Simulation summary

## Rb2LiYbCl6 (Fm-3m)
r2SCAN+rVV10 results
largest spin magnetic moment in an atom-centered sphere: 0.89 Bohr magnetons

## SrCaMnS3 (Pnma)
DFT (r2SCAN) results
largest spin magnetic moment in an atom-centered sphere: 4.00 Bohr magnetons
E(best non-AM order) − E(best AM order): -71 meV per magnetic atom

## Mg2Fe3Ge (P6_3/mmc)
DFT (r2SCAN) results
largest spin magnetic moment in an atom-centered sphere: 2.75 Bohr magnetons
E(best non-AM order) − E(best AM order): -240 meV per magnetic atom

## Ti3InN (Pm-3m)
DFT (r2SCAN) results
largest spin magnetic moment in an atom-centered sphere: 0.38 Bohr magnetons

## V5Cu4Si4 (I4/m)
DFT (r2SCAN) results
largest spin magnetic moment in an atom-centered sphere: 0.42 Bohr magnetons

## Cu2CoF6 (C2/m)
r2SCAN+U results
largest spin magnetic moment in an atom-centered sphere: 2.62 Bohr magnetons

## BaMn2Se3 (Cmcm)
r2SCAN+rVV10 results
largest spin magnetic moment in an atom-centered sphere: 4.40 Bohr magnetons
E(best non-AM order) − E(best AM order): -45 meV per magnetic atom

## UPt4Au (F-43m)
DFT (r2SCAN) results
largest spin magnetic moment in an atom-centered sphere: 1.98 Bohr magnetons

## AcCrUO6 (P-31c)
r2SCAN+U results
largest spin magnetic moment in an atom-centered sphere: 2.41 Bohr magnetons

## Mn4Pd15Bi (P4/mmm)
DFT (r2SCAN) results
largest spin magnetic moment in an atom-centered sphere: 4.20 Bohr magnetons

## MnTaO4 (P-1)
r2SCAN+U results
largest spin magnetic moment in an atom-centered sphere: 3.33 Bohr magnetons

## Ti8Sn2Sb (C2/m)
DFT (r2SCAN) results
largest spin magnetic moment in an atom-centered sphere: 1.04 Bohr magnetons

## ZrFe5P3 (Pnma)
DFT (r2SCAN) results
largest spin magnetic moment in an atom-centered sphere: 2.76 Bohr magnetons
mean spin-splitting energy over the uppermost 1 eV of the occupied bands: 0.011 eV
mean spin-splitting energy over the first 1 eV of the unoccupied bands: 0.011 eV
largest transport spin polarization: 24 %

## CrRuGa (I4mm)
DFT (r2SCAN) results
largest spin magnetic moment in an atom-centered sphere: 2.69 Bohr magnetons

## Ba2Cu3AmO6 (P4/mmm)
r2SCAN+U results
largest spin magnetic moment in an atom-centered sphere: 5.43 Bohr magnetons

## Ba3NpPu2O9 (P-3m1)
r2SCAN+U results
largest spin magnetic moment in an atom-centered sphere: 3.55 Bohr magnetons